Calculated properties

## Ga2InSb3 (space group Cmc21), (110) surface plane, 8.6 Å thick layer
HISS+SOC results
ionisation energy: 5.07 eV

## Al4Ir7RuTi4 (space group C2/m), dopants close together
SOGGA results
remark: doubtful: it includes the strain energy of another functional's geometry
pairwise interaction energy ΔE_int (positive = repulsive): 0.016 eV

## Mg2Pd3Pt (space group Cmmm), (010) surface plane, 12.1 Å thick layer
DFT-r2SCAN results
surface energy σ: 1.45 J m⁻²

## InPt4 (space group Imma), (001) surface plane, 20.8 Å thick layer
r2SCAN+D3(BJ)-ATM+SOC results
work function: 4.68 eV

## Hf2CN4 (space group P-3m1)
DFT-PBEsol results
bulk modulus B_0: 177 GPa

## CaCu4Ni (space group P-6m2)
DFT-PBEsol results
bulk modulus B_0: 116 GPa

## Pt2Ta5V (space group P-4m2)
DFT-PBEsol results
DOS near E_F (about ±0.4 eV): 1.033 states/eV per atom
spin polarization near the Fermi level: 4.77 %
largest on-site spin moment: 0.433 Bohr magnetons
E_mix (ref. V3Pt and Ta3Pt, both Pm-3n): 19.01 meV per atom

## O4Rb2Zn3 (space group C2/c), neutral Zn interstitial (Zn_i), 36-atom host supercell
DFT-HSE06 results
calculated largest spacing between adjacent energy levels near the Fermi level: 2.877 eV
calculated highest occupied to lowest unoccupied eigenvalue gap: 2.877 eV

## In2O7Si2 (space group C2/m)
DFT-PBEsol results
average high-frequency dielectric constant: 3.469
directionally averaged long-wavelength refractive index: 1.863

## Ag2Al8Cu3 (space group Cmmm), neutral antisite Ag on the Cu sublattice (Ag_Cu) (14-fold site), 26-atom host supercell
WC results
DOS near E_F (about ±0.4 eV): 0.260 states/eV per atom

## AgBi3Br2O4 (space group Amm2)
HSE12 results
average electron effective mass: 0.43 m₀

## o-FeLuO3, (001) surface plane, 10.1 Å thick layer
DFT-PBEsol results
remark: doubtful
surface energy σ: 1.19 J m⁻²